With r²SCAN+rVV10, we obtain for a freestanding (011)-oriented nonpolar Pbcn HfO₂ thin film with a thickness of 5 cation layers (hkl relative to a 4.9 Å × 5.7 Å × 5.2 Å cell, unpassivated) (remark: this method missed its lab check; it may have no barrier to the lower form; only metastable) an interlayer relaxation between cation layers 1 and 2 relative to the bulk (numbered from the surface, averaged over both faces) of -8.9 % and an interlayer relaxation between cation layers 2 and 3 relative to the bulk (numbered from the surface, averaged over both faces) of 1.2 %.